DFT results

With B2GP-PLYP-D3(BJ)//ωB97X-D3(BJ), we obtain for the gas-phase dissociative ionization e⁻ + TiCl3(NEt2) → TiCl2(NEt2) + Cl⁺ + 2 e⁻ (remark: not checked against measurements) a thermochemical threshold energy at 0 K of 17.27 eV. Calculations on the gas-phase dissociative electron attachment e⁻ + WO2(NMe2) → WO2⁻ + NMe2 with ωB97M-V//ωB97X-D3(BJ) (remark: not checked against measurements) yield a thermochemical threshold energy at 0 K of 2.13 eV. With PBE0-D3(BJ)//ωB97X-D3(BJ), we obtain for the gas-phase dissociative ionization e⁻ + SbH2(NHMe) → SbH(NHMe) + H⁺ + 2 e⁻ (remark: not checked against measurements) a thermochemical threshold energy at 0 K of 16.23 eV. With ωB97M-V//ωB97X-D3(BJ), we obtain for the Cr(O)H2⁻ + O dissociation channel of electron attachment to an isolated CrO2H2 molecule (remark: not checked against measurements; unsure, as CCSD(T) disagrees; the double hybrid and the other functionals disagree) a thermochemical threshold energy at 0 K of 2.31 eV. Calculations on the gas-phase dissociative ionization e⁻ + TeCl(NMe2) → TeCl + NMe2⁺ + 2 e⁻ with PBE0-D3(BJ)//ωB97X-D3(BJ) (remark: not checked against measurements; a ground state's spin is unsure; the ion is taken intact, though it has a lower isomer) yield a thermochemical threshold energy at 0 K of 10.59 eV. Calculations on the gas-phase dissociative electron attachment e⁻ + ZnMe(OAc) → Zn(OAc)⁻ (rearranged) + CH3 with r²SCAN-D4//ωB97X-D3(BJ) (remark: not checked against measurements) yield a thermochemical threshold energy at 0 K of 1.24 eV. With ωB97M-V//ωB97X-D3(BJ), we obtain for the Cu(O2CH)⁺ + O2CH + 2e⁻ channel in electron ionization of gas-phase Cu(O2CH)2 (remark: not checked against measurements) a thermochemical threshold energy at 0 K of 12.53 eV. With ωB97M-V//ωB97X-D3(BJ), we obtain for the gas-phase dissociative electron attachment e⁻ + Rh(MeCp)(C2H4)2 → Rh(C2H4)2⁻ + MeCp (remark: not checked against measurements) a thermochemical threshold energy at 0 K of 2.41 eV. Calculations on the gas-phase dissociative electron attachment e⁻ + Ru(NMe2)2 → Ru(NMe2)⁻ + NMe2 with PBE0-D3(BJ)//ωB97X-D3(BJ) (remark: not checked against measurements) yield a thermochemical threshold energy at 0 K of 2.20 eV. With PBE0-D3(BJ)//ωB97X-D3(BJ), we obtain for the gas-phase dissociative ionization e⁻ + Ni(CO)2 → Ni(CO) + CO⁺ + 2 e⁻ (remark: not checked against measurements) a thermochemical threshold energy at 0 K of 15.93 eV. With r²SCAN-D4//ωB97X-D3(BJ), we obtain for the gas-phase dissociative ionization e⁻ + BCl2(acac) → BCl2 + acac⁺ (rearranged) + 2 e⁻ (acac: acetylacetonato) (remark: not checked against measurements) a thermochemical threshold energy at 0 K of 13.91 eV. Calculations on the gas-phase ion-pair formation e⁻ + Sn(NHMe)(NEtMe) → Sn(NEtMe)⁻ + NHMe⁺ (rearranged) + e⁻ with B2GP-PLYP-D3(BJ)//ωB97X-D3(BJ) (remark: not checked against measurements) yield a thermochemical threshold energy at 0 K of 8.26 eV. Calculations on the gas-phase electron-impact dissociative ionization HNO3 + e⁻ → OH⁺ + NO2 + 2e⁻ (parent molecule: nitric acid) with B2GP-PLYP-D3(BJ)//ωB97X-D3(BJ) (remark: this method's mean absolute error is over its lab check's limit) yield a thermochemical threshold energy at 0 K of 14.84 eV. Calculations on the gas-phase ion-pair formation e⁻ + Hhfac → hfac⁺ (rearranged) + H⁻ + e⁻ (parent molecule: hexafluoroacetylacetone (enol), hfac: the neutral radical of the hexafluoroacetylacetonato ligand) with r²SCAN-D4//ωB97X-D3(BJ) (remark: not checked against measurements) yield a thermochemical threshold energy at 0 K of 13.50 eV. Calculations on the gas-phase ion-pair formation e⁻ + MnOF2 → MnOF⁺ + F⁻ + e⁻ with PBE0-D3(BJ)//ωB97X-D3(BJ) (remark: not checked against measurements) yield a thermochemical threshold energy at 0 K of 11.11 eV. Calculations on the gas-phase electron-impact dissociative ionization MoH2Cl4 + e⁻ → H⁺ + MoHCl4 + 2e⁻ with B2GP-PLYP-D3(BJ)//ωB97X-D3(BJ) (remark: not checked against measurements; the neutral has a lower form) yield a thermochemical threshold energy at 0 K of 15.11 eV. Calculations on the gas-phase ion-pair formation e⁻ + mmp → CH3OCH2C(O)CH3⁺ + CH3⁻ + e⁻ (parent molecule: 1-methoxy-2-methyl-2-propoxyl radical) with CCSD(T)//ωB97X-D3(BJ) (remark: not checked against measurements) yield a thermochemical threshold energy at 0 K of 9.21 eV. Calculations on the electron-induced heterolysis HfCl(NH2)2 → HfCl(NH2)⁺ + NH2⁻ in the gas phase with ωB97M-V//ωB97X-D3(BJ) (remark: not checked against measurements) yield a thermochemical threshold energy at 0 K of 10.69 eV. With PBE0-D3(BJ)//ωB97X-D3(BJ), we obtain for the electron-impact fragmentation of CF3CH=CF2 gas into the cation CF2CHCF2⁺ and the atomic anion F⁻ (parent molecule: 1,1,3,3,3-pentafluoropropene) (remark: not checked against measurements) a thermochemical threshold energy at 0 K of 9.04 eV. With ωB97M-V//ωB97X-D3(BJ), we obtain for the reaction Sb(SiH3)2(g) + e⁻ → Sb(SiH3)⁻(g) + SiH3(g) (remark: not checked against measurements) a thermochemical threshold energy at 0 K of 0.73 eV. With CCSD(T)//ωB97X-D3(BJ), we obtain for the gas-phase ion-pair formation e⁻ + InH(OH2) → In(OH2)⁺ + H⁻ + e⁻ (remark: not checked against measurements) a thermochemical threshold energy at 0 K of 6.90 eV. Calculations on the gas-phase dissociative electron attachment e⁻ + CaMe2 → CaMe + CH3⁻ with ωB97M-V//ωB97X-D3(BJ) (remark: not checked against measurements) yield a thermochemical threshold energy at 0 K of 2.21 eV. With B2GP-PLYP-D3(BJ)//ωB97X-D3(BJ), we obtain for the gas-phase dissociative electron attachment e⁻ + AlH2(NH3) → AlH(NH3) + H⁻ (remark: not checked against measurements) a thermochemical threshold energy at 0 K of 1.99 eV. Calculations on the gas-phase dissociative ionization e⁻ + SeO(OH) → Se(OH)⁺ + O + 2 e⁻ with B2GP-PLYP-D3(BJ)//ωB97X-D3(BJ) (remark: not checked against measurements) yield a thermochemical threshold energy at 0 K of 13.15 eV.